First-principles data

MgPt2Si2 [C2/m]
functional: DFT (r2SCAN)
real relative permittivity (n² − k²) at 633 nm: 4.1
Im(ε) at 633 nm: 15

MnP4O11 [P2_1/c]
functional: r²SCAN+U
average electron effective mass: 0.56 m₀

C26H24N2O10S2Zn [P-1]
functional: r²SCAN+rVV10
mean Bader basin volume V_Bader of N: 12.6 Å³
mean Bader basin volume V_Bader of H: 5.7 Å³
mean Bader basin volume V_Bader of Zn: 9.0 Å³
mean Bader basin volume V_Bader of C: 9.4 Å³
mean Bader basin volume V_Bader of O: 16.4 Å³
mean Bader basin volume V_Bader of S: 17.1 Å³

CaRuF5 [P21/c]
functional: DFT (r2SCAN)
average volume per atom: 14.5 Å³ per atom